Calculated properties

At the r2SCAN level, Ge₂N₂O (Cmc2₁, no. 36) (-2% uniaxial strain along [010]) shows an elastic strain energy of 2.524 meV per atom and a uniaxial tensile stress (negative in compression) of -2.902 GPa.

According to PBEsol, LiCdInSe3 (Cm) (+2.4% biaxial strain in the (001) plane) has an elastic strain energy of 4.698 meV per atom and an average in-plane normal stress (+ tensile, − compressive) of 1.165 GPa.

According to PET-OMat-S+D3(BJ) (machine-learned potential), 1T-SnSe₂ (P3̄m1, no. 164) (+4.5% uniaxial strain along [11-20], other dimensions held) has an elastic strain energy of 14.53 meV per atom and a uniaxial tensile stress (negative in compression) of 3.755 GPa.

According to TM, rutile HfO2 (P42/mnm) (+2% biaxial strain in the (001) plane, other dimensions held) has an elastic strain energy of 13.53 meV per atom and an average in-plane normal stress (+ tensile, − compressive) of 8.712 GPa.

According to PET-MAD-S 1.6 (machine-learned potential), TiW₂SiC₄ (P3m1, no. 156) (+2% biaxial strain in the (0001) plane, other dimensions held) has an elastic strain energy of 11.79 meV per atom and an average in-plane normal stress (+ tensile, − compressive) of 7.485 GPa.

According to PBEsol, PbAlO₃ (P3̄1m, no. 162) (+1% uniaxial strain along [11-20]) has an elastic strain energy of 0.742 meV per atom and a uniaxial tensile stress (negative in compression) of 1.588 GPa.

At the LDA level, Mg₄CsPAs₂ (P4/mmm, no. 123) (-2% biaxial strain in the (100) plane) shows an elastic strain energy of 4.989 meV per atom and an average in-plane normal stress (+ tensile, − compressive) of -1.652 GPa.

At the r2SCAN level, AgPdLu₂ (P4/mmm, no. 123) (+1.5% uniaxial strain along [110]) shows an elastic strain energy of 1.517 meV per atom and a uniaxial tensile stress (negative in compression) of 1.561 GPa.

According to SevenNet-l3i5 (machine-learned potential), SnCdK₂S₄ (C2, no. 5) (+0.8% uniaxial strain along [010]) has an elastic strain energy of 0.058 meV per atom and a uniaxial tensile stress (negative in compression) of 0.078 GPa.

According to SevenNet-l3i5 (machine-learned potential), AlN (F-43m) (+2% biaxial strain in the (001) plane) has an elastic strain energy of 6.461 meV per atom and an average in-plane normal stress (+ tensile, − compressive) of 4.722 GPa.

According to PBEsol, cubic perovskite HgCsF₃ (-1.2% biaxial strain in the (111) plane) has an elastic strain energy of 1.259 meV per atom and an average in-plane normal stress (+ tensile, − compressive) of -0.703 GPa.

According to PBEsol, CuAgF₆ (R3̄, no. 148) (+2.4% biaxial strain in the (11-20) plane) (remark: doubtful: two programs disagree under PBEsol) has an elastic strain energy of 3.880 meV per atom.

At the optB88-vdW level, Bi₂CsF₇ (Cmmm, no. 65) (+1.5% uniaxial strain along [001]) shows an elastic strain energy of 1.760 meV per atom and a uniaxial tensile stress (negative in compression) of 1.837 GPa.

At the r2SCAN+D3(BJ) level, TeS₂ (R3̄m, no. 166) (+2.4% uniaxial strain along [11-20]) shows an elastic strain energy of 3.733 meV per atom and a uniaxial tensile stress (negative in compression) of 2.007 GPa.

At the EAM (force field) level, W₅Mo₄ (P3̄m1, no. 164) (+1.5% shear strain between [1-100] and [0001]) shows an elastic strain energy of 1.621 meV per atom and a τ of 2.181 GPa.

According to r2SCAN, MgCaS₂ (P4/mmm, no. 123) (+1.2% biaxial strain in the (001) plane) has an elastic strain energy of 2.730 meV per atom and an average in-plane normal stress (+ tensile, − compressive) of 1.789 GPa.

According to PET-OMAD-S (machine-learned potential), Si₂CGe (P6₃mc, no. 186) (-2.25% biaxial strain in the (0001) plane, other dimensions held) has an elastic strain energy of 11.50 meV per atom and an average in-plane normal stress (+ tensile, − compressive) of -5.666 GPa.

According to rVV10, Se₄O₉ (R3̄, no. 148) (-1% biaxial strain in the (0001) plane) has an elastic strain energy of 1.046 meV per atom and an average in-plane normal stress (+ tensile, − compressive) of -1.379 GPa.

At the r2SCAN level, Mg₃N₂ (R3̄c, no. 167) (+1% uniaxial strain along [0001], other dimensions held) shows an elastic strain energy of 0.715 meV per atom and a uniaxial tensile stress (negative in compression) of 2.119 GPa.

At the PBEsol level, Ga2SeTe2 (Imm2) (+1% biaxial strain in the (001) plane) shows an elastic strain energy of 1.166 meV per atom and an average in-plane normal stress (+ tensile, − compressive) of 0.633 GPa.

According to PET-OMat-S (machine-learned potential), ordered Hf₀.₂₅Zr₀.₅Ti₀.₂₅O₂ (P4̄2m, no. 111) (-1% biaxial strain in the (100) plane) has an elastic strain energy of 2.761 meV per atom and an average in-plane normal stress (+ tensile, − compressive) of -4.096 GPa.

According to PBEsol, Al₂In₄P₃Sb₃ (P3m1, no. 156) (+1.6% uniaxial strain along [11-20], other dimensions held) has an elastic strain energy of 1.979 meV per atom and a uniaxial tensile stress (negative in compression) of 1.463 GPa.

At the r2SCAN level, ordered In₂Sb₀.₅P₀.₅Bi (I4̄, no. 82) (+2% biaxial strain in the (001) plane) shows an elastic strain energy of 4.835 meV per atom and an average in-plane normal stress (+ tensile, − compressive) of 1.113 GPa.

At the SevenNet-l3i5 (machine-learned potential) level, rutile SnO₂ (-1% biaxial strain in the (100) plane) shows an elastic strain energy of 1.904 meV per atom and an average in-plane normal stress (+ tensile, − compressive) of -2.423 GPa.

At the r2SCAN level, SrAl4O7 (C2/c) (-1% uniaxial strain along [010]) shows an elastic strain energy of 0.683 meV per atom and a uniaxial tensile stress (negative in compression) of -1.687 GPa.

At the SOGGA11 level, TiSi2C3 (P63mc) (+3% uniaxial strain along [0001]) shows an elastic strain energy of 11.85 meV per atom and a uniaxial tensile stress (negative in compression) of 11.38 GPa.

At the PET-OMAD-S (machine-learned potential) level, SnCa₃Sr₃S₈ (R3̄m, no. 166) (+1.5% uniaxial strain along [11-20]) shows an elastic strain energy of 1.182 meV per atom and a uniaxial tensile stress (negative in compression) of 0.974 GPa.

According to AM05, ordered In₀.₈Al₀.₂Sb (I4̄m2, no. 119) (+1.5% shear strain between [110] and [001]) has an elastic strain energy of 0.652 meV per atom and a τ of 0.418 GPa.

According to PBEsol, ScSr₂O₃Cl (P4/nmm, no. 129) (+3% uniaxial strain along [110], other dimensions held) has an elastic strain energy of 7.965 meV per atom and a uniaxial tensile stress (negative in compression) of 5.040 GPa.

According to r2SCAN+D4, Zn₅CdS₄Se₂ (P3m1, no. 156) (+3.38% shear strain between [11-20] and [1-100]) has an elastic strain energy of 2.175 meV per atom and a τ of 0.972 GPa.

According to r2SCAN, WAlO4 (C2/m) (+1.5% shear strain between [100] and [010]) has an elastic strain energy of 1.082 meV per atom and a τ of 2.327 GPa.

According to LDA, rhombohedral MoS₂ (+2.4% shear strain between [1-100] and [0001]) has an elastic strain energy of 0.753 meV per atom and a τ of 0.609 GPa.